DFT results

| crystal | space group | method | E_vac − EF [eV] |
|---|---|---|---|
| (10-10) CuS surface | P63mc, #186 | DFT-r2SCAN | 6.1 |